DFT results

## BaCaTi$_2$N$_4$ in P4mm, no. 99
r2SCAN results
electron effective mass: 0.33 m_e

## KNa3Al4Ge4O16 in P21
r2SCAN results
electron effective mass: 0.46 m_e

## Ba$_2$ThS$_6$ in P4$_2$/nmc, no. 137
r2SCAN+rVV10 results
electron effective mass: 0.51 m_e

## C$_{10}$H$_7$N$_5$O$_2$ in Cc, no. 9
r2SCAN+rVV10 results
electron effective mass: 7.20 m_e

## Li2AuPS4 in I-4
r2SCAN results
electron effective mass: 1.40 m_e

## Cs$_2$MnAuCl$_6$ in I4/mmm, no. 139
r2SCAN+U+rVV10 results
electron effective mass: 0.56 m_e

## Rb$_2$NaMgCl$_5$ in Cmc2$_1$, no. 36
r2SCAN+rVV10 results
electron effective mass: 0.44 m_e

## FrDyTe$_4$ in P4/nbm, no. 125
r2SCAN+rVV10 results
electron effective mass: 0.60 m_e

## CuScSnSe$_3$ in P2$_1$/m, no. 11
r2SCAN results
electron effective mass: 0.81 m_e

## C$_{10}$H$_{15}$Br$_2$Cl$_3$O in P2$_1$, no. 4
r2SCAN+rVV10 results
electron effective mass: 5.10 m_e

## Li2ThSnCl8 in P-1
r2SCAN+rVV10 results
electron effective mass: 3.20 m_e

## LaNiF$_5$ in C2/c, no. 15
r2SCAN+U results
electron effective mass: 29.00 m_e

## Zr$_2$FeNiSb$_2$ in I$\bar{4}$2d, no. 122
r2SCAN results
electron effective mass: 0.97 m_e

## SrScInCl$_6$ in P$\bar{3}$1c, no. 163
r2SCAN+rVV10 results
electron effective mass: 3.00 m_e

## LiBa$_4$Pu$_3$O$_{12}$ in C2/m, no. 12
r2SCAN results
electron effective mass: 12.00 m_e

## TlSbSeS in P$\bar{1}$, no. 2
r2SCAN+rVV10 results
electron effective mass: 0.34 m_e